Computed values

| Crystal | Space group | Functional | Bulk elastic modulus [GPa] |
|---|---|---|---|
| CuWMoAl | F4̄3m, No. 216 | EAM (force field) | 137 |